Calculated properties

| crystal | space group | theory | remark | mixing energy relative to ScLaSe3 and InLaSe3 in the P21/m structure [meV per atom] |
|---|---|---|---|---|
| ScInLa2Se6 | Pm | r²SCAN | doubtful: the cell and its end members may not have kept one structure | 23.9 |